When LuInGa2O6 (P-1, #2) is calculated with r2SCAN, averaged at 300 K, the mean hole mass is 4.71 mₑ.

We ran r2SCAN meta-GGA on Li10Hf2MoN8 (P21/m, #11) and found that its energy above competing phases is 40 meV/atom.

When LiPaP2 (I41/amd, #141) is calculated with r2SCAN+rVV10, the energy of formation is -1.0 eV per atom.

When ScGaO3 (P63/mmc, #194) is calculated with r2SCAN meta-GGA, the net moment is 0.0 μB per atom.